DFT results

CsCl (Pm$\bar{3}$m); DFT (LDA); bulk modulus 25 GPa [measured: bulk modulus = 18.2 GPa (CsCl type)]